{"formula": "GaSn₂Bi", "sg": "I-42d, #122", "xc": "r2SCAN+rVV10, for its lowest face", "surface energy [J/m²]": 0.56, "work function [eV]": 4.12}